Crystal; Space group; Case; Method; Remark; Result
La₅Ga₄Al; P4/mmm; (1 0 1) surface, 3.6 Å thick layer; r2SCAN; doubtful; density of states within about 0.2 eV of the Fermi level 1.323 states/eV per atom
Zr2TiTe6; C2/m; sheet, 1 layer; r2SCAN+rVV10; -; density of states within about 0.2 eV of the Fermi level 0.306 states/eV per atom
Co₂ZrGe₂; I4/mmm; (1 0 0) surface, 7.5 Å thick layer; HISS+SOC; doubtful: the cells may be in different spin or electronic states, so their differences needn't come from the stated change; density of states within about 0.2 eV of the Fermi level 0.425 states/eV per atom
Ni₂SnSb; Pmmn; -; PBEsol; -; "density of states within about 0.2 eV of the Fermi level 0.513 states/eV per atom; shear modulus (Hill average) 58.87 GPa; Young's modulus (Hill average) 153.7 GPa; Poisson's ratio (Hill average) 0.306; longitudinal speed of sound in a polycrystal 4.867 km/s; transverse speed of sound in a polycrystal 2.575 km/s"
ScIrGa2; P21/m; -; WC; -; density of states within about 0.2 eV of the Fermi level 0.591 states/eV per atom
Zr₃O; -; film with its surfaces parallel to the (112̄0) planes, approx. thickness 11 Å, Ti instead of the outermost Zr; MVS; -; "density of states within about 0.2 eV of the Fermi level 0.676 states/eV per atom; spin polarisation near the Fermi level 18.68 %; largest spin moment on one atom 1.177 μB"
Co2Pt; -; (001) film, about 11 Å thick, with Fe for the outermost Co; WC; -; "density of states within about 0.2 eV of the Fermi level 1.014 states/eV per atom; largest spin moment on one atom 3.088 μB"
VMo₃; Immm; (0 1 0) surface, 10.9 Å thick layer; PBEsol; -; density of states within about 0.2 eV of the Fermi level 0.813 states/eV per atom
HfTiNbN₃; P3m1; -; PBEsol; -; "density of states within about 0.2 eV of the Fermi level 0.378 states/eV per atom; shear modulus (Hill average) 173.8 GPa; Young's modulus (Hill average) 436.3 GPa; elastic constant C11 509.3 GPa; elastic constant C12 157.1 GPa; elastic constant C13 218.5 GPa"
NdAgSn; P63mc; -; HSE06; -; "density of states within about 0.2 eV of the Fermi level 1.512 states/eV per atom; spin polarisation near the Fermi level 73.61 %; largest spin moment on one atom 3.439 μB"
CrTi₂ZrN₄; R3m; (112̄0) surface, 4.6 Å thick layer; BLYP; -; "density of states within about 0.2 eV of the Fermi level 0.478 states/eV per atom; spin polarisation near the Fermi level 0.70 %; largest spin moment on one atom 1.473 μB"
FePt₂Au; R3̄m; (112̄0) surface, 4.1 Å thick layer; HSE06; -; "density of states within about 0.2 eV of the Fermi level 0.357 states/eV per atom; spin polarisation near the Fermi level -1.69 %; largest spin moment on one atom 3.498 μB"
Hf₅Pd₃; P4/mmm; (1 1 0) surface, 11.4 Å thick layer; MVS; -; density of states within about 0.2 eV of the Fermi level 0.750 states/eV per atom
Sr4Ca3Au2; C2/m; (010) surface, 6.2 Å film; r2SCAN; -; density of states within about 0.2 eV of the Fermi level 0.942 states/eV per atom
Sc₂Fe₂CSn₂; C2/m; -; r2SCAN+rVV10; -; "density of states within about 0.2 eV of the Fermi level 0.394 states/eV per atom; spin polarisation near the Fermi level -10.53 %; largest spin moment on one atom 2.622 μB"
AuAgCu2; Pmmm; (110) surface, 8.8 Å film; mTASK; doubtful; density of states within about 0.2 eV of the Fermi level 0.347 states/eV per atom
Zr₅TiZn₆; Cmmm; (0 1 0) surface, 13.8 Å thick layer; HSE06; -; density of states within about 0.2 eV of the Fermi level 0.378 states/eV per atom
MgLaAgSi₂; I4̄m2; -; OFR2; -; density of states within about 0.2 eV of the Fermi level 0.466 states/eV per atom
Mg₅In; R32; (101̄0) surface, 9.5 Å thick layer; r2SCAN; -; density of states within about 0.2 eV of the Fermi level 0.433 states/eV per atom
CrMnAl₂; P4mm; (1 1 0) surface, 10.2 Å thick layer; r2SCAN+rVV10; -; density of states within about 0.2 eV of the Fermi level 0.620 states/eV per atom
Y3Ir; Pnma; (100) surface, 10.7 Å film; r2SCAN; -; density of states within about 0.2 eV of the Fermi level 1.308 states/eV per atom
Mg4GaSn; P4/mmm; (101) surface, 11.4 Å film; HSE06; doubtful; density of states within about 0.2 eV of the Fermi level 0.421 states/eV per atom
NiSbTe; P213; (001) surface, 9.4 Å film; r2SCAN; -; density of states within about 0.2 eV of the Fermi level 0.459 states/eV per atom
LaY₂In₃; P4/mmm; -; r2SCAN; -; density of states within about 0.2 eV of the Fermi level 0.485 states/eV per atom
Ca2PdAu; P21/m; -; PBEsol; -; density of states within about 0.2 eV of the Fermi level 0.375 states/eV per atom
PdZn₅; P6̄2m; (101̄0) surface, 16.3 Å thick layer; MS-PBEl; -; density of states within about 0.2 eV of the Fermi level 0.202 states/eV per atom
Ti₃Pd₃Ge₂Si; -; film with its surfaces parallel to the (101̄0) planes, ca. 11 Å thick, in the ordered crystal's own setting, outermost Ge sites occupied by Pt; r2SCAN; -; "density of states within about 0.2 eV of the Fermi level 0.748 states/eV per atom; spin polarisation near the Fermi level 44.91 %; largest spin moment on one atom 0.903 μB"
RuRh₃; -; film with its surfaces parallel to the (100) planes, approx. thickness 8 Å, Fe instead of the outermost Ru; AM05; -; "density of states within about 0.2 eV of the Fermi level 1.368 states/eV per atom; spin polarisation near the Fermi level -1.98 %; largest spin moment on one atom 3.139 μB"
MgHf₂Ir₃; P4/mmm; (1 0 1) surface, 12.0 Å thick layer; LDA; -; density of states within about 0.2 eV of the Fermi level 0.482 states/eV per atom
CaHfIr; P4/nmm; (1 0 0) surface, 9.0 Å thick layer; r2SCAN; -; density of states within about 0.2 eV of the Fermi level 0.850 states/eV per atom
Ba₃Sr₂Pd; Immm; (1 0 0) surface, 8.7 Å thick layer; HSE06; -; density of states within about 0.2 eV of the Fermi level 0.839 states/eV per atom
WRh₃Al₂; -; film with its surfaces parallel to the (101) planes, film thickness ca. 11 Å, Miller indices {301} in the underlying tetragonal lattice, Ga substitution at the outermost Al positions; r2SCAN; -; density of states within about 0.2 eV of the Fermi level 0.447 states/eV per atom